Simulation summary

[LDA] tetragonal AuCuHgSe4Si in I-4 (remark: doubtful: the cell and its end members may not have kept one structure): energy of mixing from Cu2HgSiSe4 and Au2HgSiSe4 in the I-42m structure = -1.779 meV/atom